{"compound": "(3-aminopropyl)triethoxysilane adsorbed on bare Mo(110)", "system": "intact molecule, surface coverage 0.65 nm^-2", "method": "vdW-DF2", "shortest bond from adsorbate N to surface Mo [Å]": 2.40}